First-principles data

crystal; symmetry; theory; result
BeHg3Te4; I-42m; DFT-r2SCAN; "C33 58.68 GPa; C44 24.91 GPa; ν (Hill average) 0.319; polycrystalline P-wave velocity 3.060 km/s; polycrystalline shear wave velocity 1.578 km/s; Debye temperature (elastic) 166.2 K"
Al₆GaN₃As₄; C2/m, monoclinic; DFT-PBEsol; softest optical mode frequency at q = 0 (negative if unstable) 62.39 1/cm
Ge2As2O; Cmc21; DFT-PBEsol; average electron effective mass 0.27 m0
Hg4ZnS4Te; Imm2; PET-MAD-S 1.6 (machine-learned potential); softest optical mode frequency at q = 0 (negative if unstable) 12.76 1/cm